DFT (r2SCAN) gives La2AlO4 in I4/mmm, no. 139 a calculated energy gap of 0.00 eV.